cubic NiO₆PbSrW (F-43m) was studied in DFT-PBEsol (remark: doubtful), where its directionally averaged hole effective mass (harmonic mean) equals 0.711 m₀.
monoclinic KRbSe₃ (Cm) was studied in DFT-PBEsol, where its directionally averaged hole effective mass (harmonic mean) equals 1.190 m₀.
Within r2SCAN+D3(BJ), a two-dimensional crystal of trigonal ordered SnSe₀.₅S₁.₅ (P-3m1) (1 layer) is found to have a directionally averaged hole effective mass (harmonic mean) of 0.485 m₀.
Within DFT-PBEsol, α-cristobalite O₂Si is found to have a directionally averaged hole effective mass (harmonic mean) of 1.773 m₀.
monoclinic CNNaO (Cm) was studied in DFT-PBEsol, where its directionally averaged hole effective mass (harmonic mean) equals 2.613 m₀.
Within r2SCAN+rVV10, a sheet of 3R-WS2 (R3m) (4 layers) is found to have a directionally averaged hole effective mass (harmonic mean) of 0.618 m₀.
hexagonal ordered In₀.₅Ga₀.₅S (P6₃mc) was studied in optB88-vdW, where its directionally averaged hole effective mass (harmonic mean) equals 0.337 m₀.
monoclinic Hf₂S₃Se₃Zr (Cm) was studied in DFT (LDA), where its directionally averaged hole effective mass (harmonic mean) equals 0.335 m₀.